Computed values

KDyS2 (R-3m), electrons by hybrid DFT (HSE06) => maximum S²σ/τ at 300 K 12 ×10¹⁰ W/(m K² s), maximum S²σ/τ at 600 K 34 ×10¹⁰ W/(m K² s), maximum S²σ/τ at 900 K 62 ×10¹⁰ W/(m K² s)